Calculated properties

We ran SevenNet-0 (machine-learned potential) on Be2Hg3Se5 in R3m, No. 160 and found that its stiffness matrix element C44 is 11.02 GPa, its Poisson's ratio from the Hill-averaged bulk and shear moduli is 0.393, its longitudinal wave speed cL in a polycrystal is 3.190 km s⁻¹, its polycrystalline shear wave velocity is 1.342 km s⁻¹ and its θD from elastic constants is 154.5 K. When CaSrSi in F-43m, No. 216 is calculated with DFT-LDA, the stiffness matrix element C44 is 15.87 GPa, the Poisson's ratio from the Hill-averaged bulk and shear moduli is 0.265, the longitudinal wave speed cL in a polycrystal is 4.885 km s⁻¹, the polycrystalline shear wave velocity is 2.764 km s⁻¹ and the θD from elastic constants is 289.1 K.